Calculated properties

crystal	symmetry	case	method	remark	result
cesium palladium antimonide Cs₂PdSb₂	Cmcm, orthorhombic	(0 1 0)-oriented surface, 22.6 Å film	LAK	doubtful: it includes the strain energy of another functional's geometry	surface energy per unit area 0.19 J/m2
silver gold tantalum sulfide AgAuTa₂S₆	C2/m, monoclinic	-	PBEsol	-	calculated energy gap 0.00 eV
Pt-Cu-Al compound Pt₄Cu₅Al	P-1, triclinic	-	r2SCAN	-	a 4.426 angstrom; lattice parameter b 5.275 angstrom; lattice constant c 6.131 angstrom; crystal density 14.12 g/cm^3; mean NN distance 2.554 angstrom; minimum distance between any two atoms 2.529 angstrom
hafnium vanadium germanide HfVGe	P4/nmm, tetragonal	(0 0 1)-oriented surface, 21.6 Å film	r2SCAN	-	surface energy per unit area 2.35 J/m2